Simulation summary

gallium nitride (GaN), pair made of zinc at the gallium position and cadmium at the gallium position, charge 0, spin 1, about C1 symmetry, nucleus: Ga with 4 N at 1.94 to 1.95 Å, 4.77 Å from the atom with the most spin | r2SCAN on HSE06 geometries | quadrupole coupling eQVzz/h of ⁶⁹Ga 8.22 MHz | net spin on the atom (in its Voronoi cell) -0.003 electrons